Q: What does DFT-r2SCAN give for Si on Ga's site at the As core of the Lomer edge dislocation in GaAs (space group #216) (Burgers vector 1/2⟨110⟩, line along ⟨110⟩, glide plane (001), core structure: 5/7 ring, one defect per 16.0 Å of line) (remark: the crystal between the cell's cores is strongly sheared)?
A: The nearest-neighbor distance of Si at the dislocation core, charge state +1 is 2.32 Å, the Löwdin charge on Si at the dislocation core in charge state +1 is 0.40 e, the distance of the lowest-energy site from the dislocation core centre, charge state +1 is 5.6 Å and the ΔV/V (Voronoi) of its most favorable site in the clean core (q = +1) is -8.6 %.